Calculated properties

## amorphous SiO$_2$ with a monoclinic HfO$_2$(001) overlayer, O atom (bonded to 2 Hf at 1.92 to 1.95 Å with an angle of 131°; 5.0 Å from the defect's centre; 0.2 Å into the monoclinic HfO2 from the interface) at interstitial H (charge -1; 1.5 Å into the amorphous SiO2 from the interface) in a stack
hybrid DFT (HSE06) results
remark: one small model of the interface; atoms move off their sites
oxygen partial atomic charge (IAO scheme, ground state): -0.71 e

## HfO$_2$/SiO$_2$/Si(001), O atom (bonded to 1 B at 1.36 Å and 1 Si at 1.67 Å with an angle of 136°; bonded to the added B; 0.3 Å into the Si from the Si/SiO2 interface at the channel's upper face) at a Si dangling bond (backed by two Si and one O) with B in place of the Si (charge 0; 1.0 Å into the Si from the Si/SiO2 interface at the channel's upper face) in a stack
hybrid DFT (HSE06) results
remark: one small model of the interface
oxygen partial atomic charge (IAO scheme, ground state): -0.63 e

## SiO$_2$/Si(110) stack, O atom (bonded to 2 Si at 1.61 to 1.62 Å with an angle of 165°; 2.4 Å from the defect's centre; 3.0 Å into the amorphous SiO2 from the interface) at an O vacancy (charge 0; 0.9 Å into the amorphous SiO2 from the interface) in a stack
hybrid DFT (HSE06) results
remark: one small model of the interface
oxygen partial atomic charge (IAO scheme, ground state): -0.92 e

## orthorhombic Hf$_{0.5}$Zr$_{0.5}$O$_2$(100)/amorphous SiO$_2$ stack, O atom (bonded to 2 Si at 1.70 to 1.75 Å, 1 Zr at 2.33 Å and 1 Hf at 2.59 Å; 2.3 Å from the defect's centre; 0.2 Å into the amorphous SiO2 from the interface) at an O vacancy (charge 0; 0.4 Å into the orthorhombic Hf0.5Zr0.5O2 from the interface) in a stack
hybrid DFT (HSE06) results
remark: one small model of the interface; the alloy is an ordered stand-in
oxygen partial atomic charge (IAO scheme, ground state): -0.86 e

## HfO$_2$/SiO$_2$ on (001) Si$_{0.75}$Ge$_{0.25}$ coherently strained to silicon, O atom (bonded to 2 Si at 1.65 to 1.66 Å with an angle of 160°; 2.7 Å from the defect's centre; 2.4 Å into the amorphous SiO2 from the Si0.75Ge0.25/SiO2 interface at the channel's upper face) at a Si dangling bond (backed by one Ge, one O and one Si) with added OH (charge 0; 0.2 Å into the amorphous SiO2 from the Si0.75Ge0.25/SiO2 interface at the channel's upper face) in a stack
hybrid DFT (HSE06) results
remark: one small model of the interface; the alloy is an ordered stand-in
oxygen partial atomic charge (IAO scheme, ground state): -0.91 e

## amorphous InGaZnO$_4$ with an amorphous SiO$_2$ overlayer, O atom (bonded to 1 H at 0.97 Å, 1 Zn at 2.11 Å and 2 In at 2.20 to 2.42 Å; bonded to the added H; 2.0 Å into the amorphous InGaZnO4 from the interface) at an O vacancy with added H and F (charge +2; 2.9 Å into the amorphous InGaZnO4 from the interface) in a stack
hybrid DFT (HSE06) results
remark: one small model of the interface; includes a wider rearrangement of the stack
oxygen partial atomic charge (IAO scheme, ground state): -0.88 e

## amorphous InGaZnO$_4$ with an amorphous Al$_2$O$_3$ overlayer, O atom (bonded to 1 Ga at 1.84 Å, 1 Zn at 1.98 Å and 1 In at 2.04 Å; 2.6 Å from the defect's centre; 6.4 Å into the amorphous InGaZnO4 from the other interface) at an O vacancy with added F (charge +1; 6.3 Å into the amorphous InGaZnO4 from the interface) in a stack
hybrid DFT (HSE06) results
remark: one small model of the interface
oxygen partial atomic charge (IAO scheme, ground state): -0.92 e